DFT results

Task: estimate the OFR2 result for Al₂Fe₇ (P-3m1) (remark: doubtful: it includes the strain energy of another functional's geometry).
Answer: formation energy -0.18 eV atom⁻¹

Task: estimate the EV93 result for MnTaSe₅ (P2₁/m) (+0.75% [010] uniaxial strain) (remark: not the ground state).
Answer: near-Fermi-level density of states (DOS, window half-width ≈ 0.4 eV) 0.301 states/eV per atom, spin polarization P close to the Fermi level 59.55 % and highest spin moment of any atom 3.607 μB

Task: estimate the HSE06 result for Y₃P₂ (R-3m).
Answer: min. optical phonon freq. at Γ (imag. as negative) 84.01 cm^-1

Q: What does r2SCAN give for SnNi₃ (P6₃/mmc)?
A: The cell parameter a is 5.250 Å, the c-axis length is 4.210 Å, the volumetric mass density is 9.741 g cm⁻³, the average nearest-neighbor distance ⟨dNN⟩ is 2.541 Å, the minimum first-shell distance around Sn is 2.626 Å and the longest Sn bond length in the first coordination shell is 2.633 Å.
When it is measured, a = 5.29, c = 4.24 Å (DO19).

Task: estimate the PBEsol result for Nb5CN4 (R-3m) (at 10 GPa).
Answer: V/N 10.3 Å³/atom

Q: What does PBEsol give for InHf₂Ge (P4/mmm)?
A: The R at 589 nm is 65.64 %, the real part of the complex refractive index at 589 nm is 2.999, the k at 589 nm is 4.349, the real part of the complex refractive index at 193 nm is 1.502 and the k at 193 nm is 2.674.

Task: estimate the OFR2 result for V₂C (Pnma).
Answer: near-Fermi-level density of states (DOS, window half-width ≈ 0.4 eV) 0.516 states/eV per atom

Q: What does HSE06 give for W2Ru4IrPt (P1) (remark: doubtful: it includes the strain energy of another functional's geometry)?
A: The ΔE relative to the Amm2 configuration is -3.365 meV/atom.

Task: estimate the TASK result for Sn₂HfS₅Se (Cm) (at 1.5 GPa).
Answer: average electron effective mass 0.82 m₀

Q: What does OFR2 give for bcc Fe ((110) in-plane biaxial strain of +1%)?
A: The magnetic moment is 2.18 Bohr magnetons per atom.
In experiments on unstrained Fe (Im-3m), the saturation moment per atom is 2.218 μB.

Task: estimate the PBEsol result for a 2D sheet of InS.
Answer: min. optical phonon freq. at Γ (imag. as negative) 43.76 cm^-1

Task: estimate the r²SCAN0 result for Ba2CaB2Se6 (C2/m).
Answer: calculated band gap 3.51 eV

Q: What does Stillinger-Weber (force field) give for Zn₆STe₅ (P3m1)?
A: The V/N is 26.8 Å³/atom.

Task: estimate the r²SCAN+D3(BJ) result for NbHf₂S₃Te₃ (P3m1) ((0001) in-plane biaxial strain of -1%).
Answer: εzz (z normal to the (0001) plane) 0.476 %

Q: What does rVV10 give for Sn₄H₈N₂S₂ (C2/c) (+2% (001) biaxial strain, out-of-plane dimension fixed)?
A: The harmonic average of the effective mass of holes over crystal directions is 2.345 m₀, the strain energy Es is 1.150 meV/atom and the mean in-plane stress (negative in compression) is 0.512 GPa.

Q: What does SCAN+rVV10 give for Sc₄SrBaO₈ (P-31m)?
A: The calculated minimum direct band gap is 4.591 eV.

Q: What does rVV10 give for Ne (Im-3m)?
A: The average electron effective mass is 0.77 m₀.
In the lab, Ne (solid, Fm-3m) shows an electron mass of 0.5 m_e (from Wannier series of CH3I impurity, impurity exciton spectra).

Task: estimate the PBEsol result for CuIrTi₂Hf₂ (P4/mmm) ((001) in-plane biaxial strain of -3.6%).
Answer: V/N 16.1 Å³/atom

Task: estimate the PBEsol result for Cr₅Nb₃C₄ (P4mm) (opposite spins on successive (110) layers).
Answer: V/N 11.0 Å³/atom

Task: estimate the PET-OMat-S (machine-learned potential) result for Au5CoNi2 (I4/mmm).
Answer: formation energy 0.16 eV atom⁻¹

Task: estimate the r²SCAN0 result for TaAgLi₂Se₂S₂ (Fmm2).
Answer: calculated band gap 3.20 eV

Task: estimate the r2SCAN result for Rb₂TeO₂F₄ (I4/m) (remark: doubtful).
Answer: harmonic average of the effective mass of holes over crystal directions 6.016 m₀

Task: estimate the PBEsol result for Sc2PdCu (Fm-3m).
Answer: V/N 17.0 Å³/atom

Q: What does r2SCAN give for SnGa₂ZnN₄ (Pm)?
A: The harmonic average of the effective mass of holes over crystal directions is 0.342 m₀, the modulus of rigidity (Hill average) is 87.25 GPa, the E_Hill is 223.5 GPa, the Poisson's ratio (Voigt–Reuss–Hill average) is 0.281 and the polycrystalline longitudinal sound velocity is 6.720 km s⁻¹.

Task: estimate the r2SCAN result for CdZn4S2Se3 (R3m) (+2.4% biaxial strain in the (0001) plane).
Answer: V/N 23.3 Å³/atom

Task: estimate the v2-sregTM result for In5MnPt6 (Immm).
Answer: calculated band gap 0.00 eV

Task: estimate the r²SCAN+D3(BJ)-ATM result for HfCdN₂ (P3m1) (remark: without LO-TO splitting).
Answer: highest Γ-point phonon frequency 672 cm^-1

Q: What does HSE06+D3 give for Xe (Im-3m) (+2.4% [001]/[110] shear strain)?
A: The calculated minimum direct band gap is 7.353 eV, the strain energy Es is 0.223 meV/atom and the shearing stress (τ) is 0.039 GPa.
In the lab, unstrained Xe (solid, Fm-3m) shows a band gap of 9.33 eV.

Q: What does SCAN+rVV10 give for In₂Au₄SbBi (Fmmm) (remark: doubtful: it relaxed to a cell whose proportions differ from the given one's by over 8%)?
A: The formation energy is -0.17 eV atom⁻¹.

Task: estimate the LDA result for PbCo₂Mn (Fm-3m) (-0.75% [001] uniaxial strain).
Answer: magnetic moment 1.26 Bohr magnetons per atom

Task: estimate the r2SCAN result for Pb₂Rh₃S₂ (R-3m) ((0001) in-plane biaxial strain of +1.6%).
Answer: near-Fermi-level density of states (DOS, window half-width ≈ 0.2 eV) 0.592 states/eV per atom, strain energy Es 5.532 meV/atom and mean in-plane stress (negative in compression) 2.639 GPa

Task: estimate the vdW-DF-cx result for CaMgV4O10 (Amm2).
Answer: highest spin moment of any atom 0.996 μB